According to GGA-PBEsol, Mo self-diffusion along the Σ13 (510)[001] symmetric tilt grain boundary in bcc Mo (remark: the same calculation in r2SCAN missed its lab check) has an E_m^vac along [001] for Mo of 1.11 eV, an E_m^vac along [1-50] for Mo of 2.72 eV and an energy barrier for migration of molybdenum self-interstitials parallel to [001] of 0.49 eV.